First-principles data

| Crystal | Space group | Case | Functional | Remark | Electron affinity [eV] |
|---|---|---|---|---|---|
| Gd$_3$Y$_{13}$O$_{24}$ | C2, No. 5 | (001) surface plane, terminated by YO$_2$ over Y$_2$O, from the bulk band edges | DFT-r2SCAN | - | 0.76 |
| La$_3$AgSiS$_7$ | P6$_3$, No. 173 | (10$\bar{1}$1) surface plane, terminated by S over half a layer of S, Ag, La (out of LaS) and La$_2$S$_2$, from the bulk band edges | DFT-r2SCAN | - | 3.54 |
| Rb$_2$Ni(H$_2$P$_2$O$_7$)$_2$·2H$_2$O | P$\bar{1}$, No. 2 | (100) surface plane, terminated by O over H, from the bulk band edges | DFT-HSE06 | - | 1.12 |
| BaY$_2$ZnO$_5$ | Pnma, No. 62 | (001) surface plane, terminated by BaO over Y, from the bulk band edges | DFT-HSE06 | - | -0.16 |
| half-Heusler TiPtGe | - | (100) surface plane, terminated by TiGe over Pt, from the bulk band edges | DFT-HSE06 | - | 3.04 |
| Ca$_4$PtO$_6$ | R$\bar{3}$c, No. 167 | (11$\bar{2}$0) surface plane, terminated by Ca$_2$O$_2$ over Ca, from the bulk band edges | DFT-HSE06 | - | 0.62 |
| ZrNb$_3$O$_6$ | R$\bar{3}$, No. 148 | (21$\bar{3}$4) surface plane, terminated by Zr$_{0.5}$Nb$_{0.5}$O$_2$ (out of ZrNb$_3$O$_6$) over Zr$_{0.5}$Nb$_{2.5}$O$_4$ (out of ZrNb$_3$O$_6$) and ZrNb$_3$O$_6$, from the bulk band edges | DFT-HSE06 | - | 1.88 |
| BaSrLaBiO$_6$ | P$\bar{1}$, No. 2 | (1$\bar{1}$2) surface plane, terminated by O over 2 O and O, from the bulk band edges | DFT-HSE06 | - | 2.87 |
| CaAsO$_3$ | P$\bar{1}$, No. 2 | (001) surface plane, terminated by AsO$_2$ over As, from the bulk band edges | DFT-HSE06 | - | 2.22 |
| Sr5Mn2N6 | C2/c | (11-1) surface, ending in Sr (out of SrN) over N (out of SrN) and Sr, from the bulk band edges | DFT-r2SCAN | - | 2.55 |
| Sr$_3$Si$_4$P$_6$ | P2$_1$/m, No. 11 | (011) surface plane, terminated by Sr over Sr and SiP$_2$, from the bulk band edges | DFT-r2SCAN | - | 3.14 |
| Bi$_2$O$_2$Te | I4/mmm, No. 139 | (101) surface plane, terminated by half a layer of Te over O, from the bulk band edges | DFT-HSE06 | - | 4.94 |
| Mg3WN4 | Pmn21 | (010) surface, ending in Mg2N2 over MgWN, from the bulk band edges | DFT-r2SCAN | - | 1.03 |
| GaAl$_3$P$_4$ | P$\bar{4}$3m, No. 215 | (110) surface plane, terminated by Al$_2$P$_2$ over GaAlP$_2$, from the bulk band edges | DFT-r2SCAN | - | 3.88 |
| MgZnSi$_2$As$_4$ | I$\bar{4}$, No. 82 | (110) surface plane, terminated by As over ZnSi, from the bulk band edges | DFT-HSE06 | - | 3.82 |
| AgInSeS | Cc | (11-1) surface, ending in Ag over S, from the bulk band edges | r2SCAN+rVV10 | - | 5.19 |
| SrRuO3 | Cm | (20-1) surface, ending in Sr over O, from the bulk band edges | DFT-HSE06 | - | 1.95 |
| SrYBS$_4$ | P2$_1$/m, No. 11 | (001) surface plane, terminated by Sr over S, from the bulk band edges | DFT-r2SCAN | - | 1.22 |
| cubic Rb$_2$Se | - | (110) surface plane, terminated by half a layer of Rb$_2$Se over Rb$_2$Se, from the bulk band edges | r2SCAN+rVV10 | - | 1.62 |
| La$_2$Mn$_2$O$_3$Se$_2$ | I4/mmm, No. 139 | (103) surface plane, terminated by Se over O, from the bulk band edges | DFT-HSE06 | - | 2.28 |
| HgZnS2 | Pmc21 | (010) surface, ending in HgS over Zn, from the bulk band edges | DFT-HSE06 | - | 4.71 |
| Nd2Ta2O7Cl2 | C2/m | (100) surface, ending in Cl (out of OCl) over Nd, O (out of OCl) and O, from the bulk band edges | DFT-r2SCAN | 4f levels left out | 4.42 |
| Mg2(BO3)F | Pnma | (111) surface, ending in Mg over OF, from the bulk band edges | DFT-r2SCAN | - | 0.24 |
| HgCdS$_2$ | R3m, No. 160 | (01$\bar{1}$8) surface plane, terminated by CdS (out of HgCdS$_2$) over HgCdS$_2$, from the bulk band edges | r2SCAN+rVV10 | - | 5.69 |
| double perovskite Bi$_2$NiMnO$_6$ | P2$_1$/c, No. 14 | (010) surface plane, terminated by O over O and Bi, from the bulk band edges | DFT-HSE06 | - | 4.19 |
| C$_4$H$_{12}$N$_2$O$_6$V$_2$ | P2$_1$/c, No. 14 | (101) surface plane, terminated by half a layer of O$_2$H$_2$ over H (out of VCNH), H (out of COH$_3$), COH$_2$ (out of COH$_3$), VCN (out of VCNH), half a layer of O$_2$H$_2$ and O$_2$H$_2$, from the bulk band edges | r2SCAN+U+rVV10 | - | 3.43 |
| Ba$_3$MnSn$_2$O$_9$ | P$\bar{3}$m1, No. 164 | (0001) surface plane, terminated by Sn over BaO$_3$, from the bulk band edges | r2SCAN+U | - | 4.60 |
| CsHg$_5$Cl$_{11}$ | C2/m, No. 12 | (110) surface plane, terminated by Cl over Hg (out of HgCl) and Cl, from the bulk band edges | DFT-HSE06 | - | 4.17 |
| Mn(SeO3)2 | P21/c | (010) surface, ending in O over O, Se, O and Mn, from the bulk band edges | DFT-HSE06 | - | 7.20 |
| Na$_4$CdP$_2$ | R$\bar{3}$m, No. 166 | (10$\bar{1}$4) surface plane, terminated by Na (out of NaP) over P (out of NaP) and Na, from the bulk band edges | r2SCAN+rVV10 | - | 2.06 |
| BaHfV$_2$O$_8$ | P$\bar{3}$m1, No. 164 | (10$\bar{1}$2) surface plane, terminated by O over O, from the bulk band edges | DFT-r2SCAN | - | 4.15 |
| B$_2$SeS$_2$ | I4$_1$md, No. 109 | (110) surface plane, terminated by BS over Se, from the bulk band edges | DFT-r2SCAN | - | 3.26 |